According to RPBE ΔSCF on r2SCAN+rVV10 geometries, a C atom (in C5H16NSi2; bonded to 3 H and Si; one of 5 alike) of reacted SiMe3(NHSiMe3) (split into C5H16NSi2 (on Ru) and CH3 (on Ru)) on clean RuAl(110) surface (1.00 nm⁻² coverage) (remark: not checked against measurements; other products may be lower) has a core-level C 1s binding-energy shift (relative to C bonded to 3 H and Si in gaseous SiMe3(NHSiMe3), after adding the adsorbate-free surface's work function) of -0.82 eV.